DFT results

Within HISS, an O vacancy with Mg in place of Hf beside it near the interface of monoclinic HfO2(001) on amorphous SiO2 (0.2 Å from interface 1 in m-HfO2) (remark: one site in one model; the defect moves or rebonds away from this site; a nearby site is lower; a lower state of another sort isn't counted; a hybrid's energy for a metal is a doubtful reference; not checked against measurements) is found to have a passivation reaction energy (negative if exothermic) exchanging atoms with hcp Mg and hcp Hf (Fermi level at mid-gap of monoclinic HfO2) of 6.19 eV. Within PBEsol, interstitial O next to an Al vacancy in Al2Ti (Cmmm) (V_Al(4j), a shorter than b) (remark: not checked against measurements) is found to have a formation energy above that of the most favorable O site, at the Al-rich extreme where the formation energy of a native defect falls to zero of 1.40 eV, a formation energy above that of the most favorable O site, at the Ti-rich extreme where the formation energy of a native defect falls to zero of 0.67 eV and a formation energy relative to the most stable O site, at the midpoint of the chemical potential range of 1.04 eV. Within rev-vdW-DF2, a bilayer of GaSe-type Ga2SSe (S-Ga-Ga-Se from the bottom) on GaSe-type Ga2SSe (Se-Ga-Ga-S from the bottom) midway between AbbA BccB and AbbA CaaC stacking (stacking written from the bottom layer up, anion sites capitalized) (remark: not checked against measurements; sensitive to the choice of valence shells) is found to have a stacking energy relative to AbbA BccB of 15.42 meV per unit cell and a vertical separation between the closest atomic planes of neighboring layers of 3.215 Å. wurtzite ZnO with Na on 8.33% of the cation sites and Sc on 8.33% of the cation sites (stress-free, one quasi-random Zn40Na4Sc4O48 cell) was studied in r2SCAN+rVV10, where its effective CN of Zn equals 3.9, its mean Zn bond length equals 1.967 Å, its effective CN of Na equals 3.9, its mean Na bond length equals 2.209 Å, its effective CN of Sc equals 4.1 and its mean Sc bond length equals 2.003 Å. One NH3 molecule in borosilicate glass with four B to 15 Si (modelled as Si30B8O72) (at one cell's bottleneck, in a ring of 7 Si and 7 O atoms, centred 1.85 Å from the nearest atom of the undisturbed glass, closest contact H to O 2.01 Å, at the transition state) was studied in r2SCAN+rVV10 (remark: the glass is a bond-switching model; a lower path may be missing), where its net AIM charge on the molecule equals 0.02 e, its largest bond distance within the molecule equals 1.019 Å, its maximum displacement d_max of any glass atom equals 1.26 Å and its distortion energy of the glass matrix equals 0.77 eV. the reaction CH3CH(CH3)OH* → CH3CH(CH2)OH* + H* on Ru(0001) precovered with 1.3 PhEt per nm² (1.59 nm² cell, PhEt: ethylbenzene) was studied in harmonic transition-state theory on rev-vdW-DF2 (remark: this method missed its lab check on clean surfaces' barriers; may be too fast, as any rise to the separated fragments isn't counted), where its log10 of the forward rate constant in s⁻¹ at 200 °C equals 6.1, its log10 of the forward rate constant in s⁻¹ at 300 °C equals 7.2 and its log10 of the forward rate constant in s⁻¹ at 400 °C equals 8.0. Within ωB97M-V//ωB97X-D3(BJ), the gas-phase dissociation Co(acac)(C2H4)⁺ → Co(acac) + C2H4⁺ (acac: acetylacetonato) (remark: not checked against measurements) is found to have an energy of dissociation at 0 K of 5.33 eV. the elementary step MoO2Br2* → MoOBr2* + O* on the Si termination of tetragonal MoSi2(112) at 5.6 nm⁻² I precoverage (cell cross-section 1.24 nm^2) was studied in harmonic transition-state theory on rev-vdW-DF2 (remark: this method missed its lab check on clean surfaces' barriers; the barrier may be too high, as the path starts above the reactants' lowest state; the surface itself rearranges; the layer rearranges into a higher form than its reference, and a lower one may exist; the search may have missed a lower arrangement of the layer; may be too fast, as any rise to the separated fragments isn't counted), where its log10(sr) at 300 °C, with sr the reactive sticking coefficient without blocking by the layer equals 0.0. Si on B's site next to Si on B's site in cubic BAs (F-43m) (in its lowest form at each charge) was studied in HSE06 (remark: the pair may not be bound; not checked against measurements), where its transition level ε(1+/2+) measured from the VBM equals 1.43 eV, its pressure coefficient of the (+2/+1) transition level relative to the valence band maximum equals -9 meV/GPa and its d[EC − ε(+2/+1)]/dP equals 2 meV/GPa. Within r2SCAN with semicore states, an O atom (bonded to 4 In at 2.17 to 2.19 Å) in amorphous In2O3 (quenched structure 7, no defects) (remark: such values missed their lab check; a learned potential made the glass; the sign means little, as η is near 1) is found to have a ¹⁷O C_Q of 1.12 MHz. Within r2SCAN, an O atom (bonded to 4 In; to 3 In without the defect; 3.92 Å from the defect) at an O vacancy (charge +2; the missing O was bonded to 3 In and 1 Ga; nearest metals Ga at 1.8 Å, In at 2.1 Å, In at 2.1 Å, In at 2.6 Å and Ga at 3.8 Å) in non-crystalline In-Ga oxide of metal composition In:Ga = 2:1 (remark: not checked against measurements; a learned potential made the glass; includes a lasting rearrangement of the glass; without the cell's charged background, about 0.2 eV higher per unit of positive charge; with the core hole its sign may differ) is found to have an initial-state oxygen 1s core-electron binding energy minus its mean value in the film without defects of 0.02 eV and a defect-induced initial-state shift in the O 1s binding energy of the same atom of 0.51 eV. the F-43m phase of GaAs with Hg-for-Ga substitution at 6.25% of the Ga positions (doping level 1.4×10²¹ cm⁻³) (periodically repeated neutral dopants, lattice constants fixed at the undoped r2SCAN values, no SOC) was studied in HSE06 on r2SCAN geometries (remark: not checked against measurements), where its VBM position above EF in the charged, jellium-compensated undoped cell with the same hole count equals 0.358 eV. Within HSE06-D3(BJ)//r2SCAN+rVV10 with a ωB97M-V cluster correction, the etch step (*N)ZrF3 + HF(g) + H2O(g) → *NH + H2O(g) + ZrF4(g) (HF breaking the last Zr-N back bond, with H2O as the proton's relay; once the site has reacted with 2 HF; Zr in place of the reacting Si atom; the site also has a dative bond to *NH2) on (0001) surface of β-Si3N4 terminated by NH2 (6.0 nm⁻²) and NH (6.0 nm⁻²) (supercell cross-section 1.50 nm²) (remark: r2SCAN+rVV10 missed its lab check on barriers; a higher saddle may lie on the way) is found to have an activation barrier relative to the adsorbed reactants of 1.15 eV, a transition state energy ETS referenced to the free reactants of -0.31 eV, a backward barrier from the surface-bound products of 1.81 eV and an overall Ea (max. rise from any state to a later one, incl. desorption) of 2.63 eV. An As atom occupying an O lattice site in corundum-type Ga2O3 (q = +5, As relaxed into a vacancy–As_i-like complex, phonon–electron scattering omitted, n_def = 1 × 10^20 cm^-3) was studied in HSE06 (partly with r2SCAN force constants) + T-matrix and Boltzmann transport (remark: the same calculation in r2SCAN missed its lab check on dopants that give free carriers; rough, as a distortion around the defect is nearly unstable), where its average inverse relaxation time for phonon-defect scattering at 1.5 THz (mass term only) equals 0.18 ns⁻¹, its average inverse relaxation time for phonon-defect scattering at 2 THz (mass term only) equals 0.62 ns⁻¹, its average inverse relaxation time for phonon-defect scattering at 3 THz (mass term only) equals 4.1 ns⁻¹, its average inverse relaxation time for phonon-defect scattering at 4 THz (mass term only) equals 9.6 ns⁻¹, its average inverse relaxation time for phonon-defect scattering at 6 THz (mass term only) equals 16 ns⁻¹ and its average inverse relaxation time for phonon-defect scattering at 8 THz (mass term only) equals 18 ns⁻¹. Within LAK on r2SCAN geometries, an O atom (bonded to 1 In and 2 Ga; 3.91 Å from the defect) at an O vacancy (charge +2; the missing O was bonded to 3 Ga; nearest metals Ga at 2.1 Å, Ga at 2.3 Å, Ga at 2.7 Å, Ga at 2.7 Å and Ga at 3.8 Å) in non-crystalline In-Ga oxide of metal composition In:Ga = 1:5 (remark: such values missed their lab check; a learned potential made the glass) is found to have a ¹⁷O C_Q of 5.16 MHz. C on O's site next to Y on Hf's site in HfZrO4 (Pc) (polar orthorhombic phase, Hf and Zr in alternate (001) planes, charge -1, at a 4-fold site of O, C1 symmetry) was studied in RPBE at r2SCAN's lattice, where its d(C–O) at the defect equals 1.579 Å. A Nb atom occupying a Hf lattice site next to a Si atom occupying a Hf lattice site in monoclinic HfO2 (P2_1/c) (charge -2, spin 1/2, about C1 symmetry, nucleus: Hf with 7 O at 2.04 to 2.23 Å, 5.21 Å from the atom with the most spin) was studied in HSE06 (remark: hardly checked against measurements for such a metal; may be spin-contaminated; the isotropic part lacks core polarization), where its ¹⁷⁷Hf A-tensor eigenvalue of smallest magnitude equals -13.5 MHz, its ¹⁷⁷Hf HFC principal value Aii (second largest in magnitude) equals -14.0 MHz and its principal component of A(¹⁷⁷Hf) with the largest absolute value equals -16.6 MHz. Mn diffusing by the vacancy mechanism in Ni2Al3 (P-3m1) (on the Ni sublattice, in a pair with one Ni vacancy) was studied in r2SCAN (remark: not checked against measurements), where its binding energy of the solute–vacancy pair (positive values mean binding) equals 0.14 eV. Within ωB97X-D3(BJ), the reactant complex of the gas-phase reaction Hf(CH3O)3Cp + SiH(OSiH3)3 → Hf(Si(OSiH3)3)(CH3O)3 + CpH (singlet; second reactant: a molecular model of a hydride; surface modeled: silica) is found to have a relative entropy at 298 K and 1 bar (vs. separated reactants) of -241.8 J/(mol K), a d(Hf–O) of the additional bond between the reactants of 2.26 Å, a bond order (Mayer) of the additional Hf···O bonding interaction between the reactants of 0.32, a d(O–Si) of the additional bond between the reactants of 1.92 Å, a bond order (Mayer) of the additional O···Si bonding interaction between the reactants of 0.55 and a total Hirshfeld charge of the reactant 1 fragment of 0.19 e. Within PBEsol, the band of the O-H stretch of hydrogen-bonded OH bonded to Si (the 3rd highest in wavenumber of 3 such; one mode per cell) at the reacting site before the step O-H* + (O)2Hf(NEtMe)2* → (O)3Hf(NEtMe)* + HNEtMe (earlier: Hf(NEtMe)4 binds at O-H and loses NEtMe as HNEtMe, then the grafted group loses NEtMe as HNEtMe to another O-H) on amorphous SiO2 surface carrying 4.1 × 10¹⁴ OH/cm² (supercell cross-section 1.5 nm²) (remark: one small patch, and a learned potential made the glass) is found to have a mean bond distance of the stretching bonds of 1.001 Å. Within RPBE//rev-vdW-DF2, the AlH(CH3)2I* + Cu* → Al(CH3)2I* + CuH* step on Al/Cu-terminated θ-phase CuAl2(101) (remark: a bond is so stretched that an adsorbate may be little more than its pieces; further bonds break past the saddle) is found to have a transition-state energy relative to the separately adsorbed reactants of 0.49 eV. Within HSE06 on r2SCAN geometries, an O atom (bonded to 1 In and 2 Zn; to 1 In and 3 Zn without the defect; 3.43 Å from the defect) at an O vacancy with one H 3.2 Å away (charge -1; as H on metal; the missing O was bonded to 4 Zn; the metals nearest to the vacant site are Zn at 1.5 Å, Zn at 1.6 Å, Zn at 2.0 Å, Zn at 2.7 Å and Zn at 3.2 Å) in amorphous In-Zn oxide (In:Zn = 1:3) (remark: such values missed their lab check; a learned potential made the glass; it may ionize in a larger cell; metals trap two of the electrons, and in HSE06 such forms are almost never as stable as charge +1) is found to have a ¹⁷O C_Q of 3.84 MHz. Within HSE06 (relaxed in HSE06), Cl interstitial in amorphous In-Zn-O (In:Zn = 1:1) (for EF at the CB minimum and ½Cl2 as the reservoir, at the position where Cl settles at charge -1 as chloride, with bond distances to Zn of 2.36, 2.51 and 2.69 Å) (remark: a learned potential made the glass; not checked against measurements; one site in one model) is found to have an energy of formation for charge state -1 of -0.61 eV. Within r2SCAN, a S atom occupying a P lattice site in zinc-blende InP (ground-state structure at each charge state q) is found to have a V_rel (q = +1, EF = VBM) of 2.8 Å³, a defect relaxation volume in charge state +1 at EF = E_CBM of 16.5 Å³, a slope of defect formation energy vs. (001) biaxial tensile strain, charge state +1, Fermi level at VBM of -11 meV/% and a formation energy change per unit tensile strain under [110] uniaxial stress, q = +1, EF at the valence band maximum of -5 meV/%.